Simulation summary

Task: estimate the DFT-PBEsol result for a nanosheet of Sb2SeTe2 (remark: doubtful).
Answer: ionization energy 4.98 eV

Task: estimate the DFT (LDA) result for a film, in (100) orientation, of NaZnSb (about 9 Å thick, with Sn for the outermost Zn).
Answer: ionization energy 3.91 eV